Simulation summary

PET-OMat-S (machine-learned potential) gives the Cd_Hg defect in CuHgF5 [C2/m] (site fraction 1/4) a substitution energy of -2.25 eV.